Calculated properties

| compound | symmetry | system | functional | remark | work function [eV] |
|---|---|---|---|---|---|
| Fe8Co2Si | C2/m | (100) surface, 13.7 Å film | DFT-HSE06 | - | 4.1 |
| Ti5MnRh4 | P4/mmm | (110) surface, 8.4 Å film | DFT-r2SCAN | - | 4.4 |
| Au3Al2 | Pnma | (100) surface, 17.9 Å film | DFT-PBEsol | - | 4.4 |
| TiTa2Ge6 | C222, orthorhombic | (001)-oriented surface, 6.7 Å thin film | DFT-r2SCAN | - | 4.4 |
| Sc3As2 | Pnma, orthorhombic | (010)-oriented surface, 7.7 Å thin film | DFT (LDA) | - | 3.6 |
| Ag3Zn3Al | P6_3/m, hexagonal | (0001)-oriented surface, 11.1 Å thin film | DFT-PBEsol | doubtful | 4.6 |
| Ta3In | P4/mmm, tetragonal | (110)-oriented surface, 4.8 Å thin film | r²SCAN+D3(BJ) | - | 4.8 |
| Nb2TiVO8 | Imm2, orthorhombic | (010)-oriented surface, 10.0 Å thin film | DFT-r2SCAN | doubtful: a label or description may not fit the structure that was computed | 4.7 |